Calculated properties

At the HSE06 hybrid DFT level, Sm2Be2SiO7 in P-421m shows an average volume per atom of 11.0 Å^3/atom.
According to r²SCAN+U+rVV10, Cr2VO6 in P4_2/mnm, tetragonal has a magnetic moment per atom of 0.56 μ_B/atom.
According to r2SCAN meta-GGA, NaMn2SbTe in I4mm, tetragonal has an average volume per atom of 28.3 Å^3/atom.
According to r²SCAN+U fit to orders, CoMoO(PO4) in C2/c (transition: Néel) has a Néel temperature in the mean-field approximation from a fit to the energies of magnetic configurations of 205 K, a Curie-Weiss temperature from energy mapping of -84 K, a magnon bandwidth from energy mapping of 46 meV and a spin-wave speed c from a spin model fitted to the energies of magnetic orderings of 11.6 km s⁻¹.
According to r2SCAN meta-GGA, Cu2In2TiS4 in P4_2/mcm, tetragonal has a theoretical density of 4.48 g/cm^3, a formation energy ΔEcp relative to the most competing phases of 112 meV atom⁻¹ and a cohesive energy of 3.96 eV atom⁻¹.
According to r²SCAN+rVV10, Ba2BiAt in Fd-3m has a magnetic moment per atom of 0.00 μ_B/atom.
According to r²SCAN+rVV10, cubic perovskite cesium calcium tribromide in Pm-3m, cubic has a magnetic moment per atom of 0.00 μ_B/atom.
At the r2SCAN meta-GGA level, TlPaF6 in R-3, rhombohedral shows a theoretical density of 6.62 g/cm^3, a formation energy ΔEcp relative to the most competing phases of 11 meV atom⁻¹ and a cohesive energy of 5.26 eV atom⁻¹.
According to r²SCAN+rVV10, CrMoO3 in R-3, rhombohedral has a theoretical density of 6.51 g/cm^3.
At the r2SCAN meta-GGA level, ScTiSi in P4/nmm, tetragonal shows an average volume per atom of 18.2 Å^3/atom.
According to r²SCAN+U, sodium tetrafluoroferrate(III) in P2_1/c, monoclinic has a calculated direct band gap of 3.65 eV.
According to r²SCAN+rVV10, K2W3Mo3Te6 in P21/m has a B0 of 16 GPa.